Calculated properties

1. W-doped anatase TiO2 (I41/amd) with 3.12% of the Ti sites substituted (9.1×10²⁰ cm⁻³), periodically repeated neutral dopants, lattice constants fixed at the undoped r2SCAN values, no SOC: LAK on r2SCAN geometries (remark: not checked against measurements) share of the conduction band edge on W 6.8 %, spin splitting of the conduction band edge (minority minus majority) 0.084 eV